First-principles data

compound, case, method, remark, EFS relative to neutral DB + H2S(g) [eV]
near-interface C dangling bond with three Si neighbours in SiO2 on the polar 4H-SiC surfaces, "0.8 Å into the 4H-SiC from interface 2, the C face, (000-1), of 4H-SiC against SiO2, total charge 0, reaction: C• + H2S → C-SH + H", HSE06, one path at one site in one model; the bonds that change differ from those named; the end is hardly a minimum; not checked against measurements, 2.70